Calculated properties

1. rhombohedral Sb [R-3m], +2.25% biaxial strain in the (0001) plane, other dimensions held: PW91 theoretical band gap 0.0 eV; vs expt.: unstrained Sb (amorphous): band gap 0.1 eV